{"compound": "GaAlP2", "space_group": "P-4m2", "system": "-0.5% biaxial strain parallel to (001)", "method": "DFT-PBEsol", "energy relative to the unstrained cell [meV/atom]": 0.466, "mean in-plane stress, positive in tension [GPa]": -0.676}
{"compound": "hafnium germanate", "space_group": "Cmmm", "system": "+2% biaxial strain parallel to (001)", "method": "MACE-MPA-0 (machine-learned potential)", "remark": "without LO-TO splitting", "highest zone-center phonon [cm-1]": 728}
{"compound": "lithium indium oxide", "space_group": "I-42d", "method": "MACE-MPA-0 (machine-learned potential)", "shear modulus (Hill average) [GPa]": 23.69, "Young's modulus (Hill average) [GPa]": 62.95, "elastic constant C11 [GPa]": 68.02, "elastic constant C12 [GPa]": 54.00, "elastic constant C13 [GPa]": 55.75, "elastic constant C33 [GPa]": 92.93}
{"compound": "Si4GeSn3", "space_group": "P2", "system": "+2.4% strain applied along the [001] axis", "method": "hybrid DFT (HSE06)", "volume [Å³/atom]": 25.7}
{"compound": "VRu2Si", "space_group": "Fm-3m", "system": "under an applied pressure of 5 GPa", "method": "DFT (LDA)", "remark": "not the ground state", "volume [Å³/atom]": 12.3}
{"compound": "SrMgAl3", "space_group": "I-4m2", "method": "hybrid DFT (HSE06)", "elastic constant C33 [GPa]": 111.2, "elastic constant C44 [GPa]": 48.17, "Poisson's ratio (Hill average)": 0.192, "longitudinal speed of sound in a polycrystal [km/s]": 6.160, "transverse speed of sound in a polycrystal [km/s]": 3.804, "elastic Debye temperature [K]": 435.7}
{"compound": "Cu2CdGeTe4", "space_group": "I-42m", "method": "PET-OMat-S+D3(BJ) (machine-learned potential)", "remark": "without LO-TO splitting", "highest zone-center phonon [cm-1]": 228}
{"compound": "Be3ZnSeTe3", "space_group": "R3m", "method": "SevenNet-l3i5 (machine-learned potential)", "formation energy [eV/atom]": -0.45}